DFT results

Q: What does PBE0-D3(BJ) on a saddle from the learned potential OrbMol-v2 give for the gas-phase protolysis IrF6 + HCl → IrClF5 + HF (remark: not checked against measurements; DFT didn't confirm this saddle; strong spin-orbit coupling is left out)?
A: The transition-state electronic energy relative to the separated reactants (quartet path, step 1 of 2) is 22.6 kJ/mol.

Task: estimate the PBE0-D3(BJ) on a saddle from the learned potential OrbMol-v2 result for the gas-phase ligand exchange Zn(C2H5)2 + Al(CH3)3 → Zn(C2H5)(CH3) + Al(C2H5)(CH3)2 (remark: not checked against measurements; DFT didn't confirm this saddle).
Answer: transition-state electronic energy relative to the separated reactants (singlet path) -56.3 kJ/mol

Q: What does r²SCAN-D4 on a saddle from the learned potential OrbMol-v2 give for the gas-phase addition of CH$_4$ to MoO$_2$Cl$_2$ to form Mo(CH$_3$O)(OH)Cl$_2$ (remark: not checked against measurements; DFT didn't confirm this saddle)?
A: The transition-state electronic energy relative to the separated reactants (singlet path) is 308.2 kJ/mol.

Task: estimate the PBE0-D3(BJ) on a saddle from the learned potential OrbMol-v2 result for the gas-phase addition of SiH$_4$ to MoOCl$_4$ to form MoH(SiH$_3$O)Cl$_4$ (remark: not checked against measurements; DFT didn't confirm this saddle).
Answer: transition-state electronic energy relative to the separated reactants (singlet path) 105.0 kJ/mol

Task: estimate the r²SCAN-D4 on a saddle from the learned potential OrbMol-v2 result for TiF$_4$ + SiF$_2$ → Ti(SiF$_3$)F$_3$ (insertion, gas phase) (remark: not checked against measurements; DFT didn't confirm this saddle).
Answer: transition-state electronic energy relative to the separated reactants (singlet path) -4.9 kJ/mol

Task: estimate the PBE0-D3(BJ) on a saddle from the learned potential OrbMol-v2 result for the gas-phase oxidative addition RhCl(PF3) + SiH4 → RhH(SiH3)Cl(PF3) (remark: not checked against measurements; DFT didn't confirm this saddle).
Answer: transition-state electronic energy relative to the separated reactants (singlet path, step 2 of 2) -75.5 kJ/mol

Q: What does PBE0-D3(BJ) on a saddle from the learned potential OrbMol-v2 give for the gas-phase activation of N$_2$H$_4$ by Ru(tmm)(CO)$_2$ leading to the oxidative addition product Ru(NH$_2$)$_2$(tmm)(CO)$_2$ (tmm: trimethylenemethane) (remark: not checked against measurements; DFT didn't confirm this saddle)?
A: The transition-state electronic energy relative to the separated reactants (triplet path) is 198.9 kJ/mol.

Task: estimate the PW6B95-D3(BJ) on a saddle from the learned potential OrbMol-v2 result for the gas-phase oxidative addition Ir(EtCp) + H2 → IrH2(EtCp) (remark: not checked against measurements; DFT didn't confirm this saddle; strong spin-orbit coupling is left out).
Answer: transition-state electronic energy relative to the separated reactants (triplet path) 0.0 kJ/mol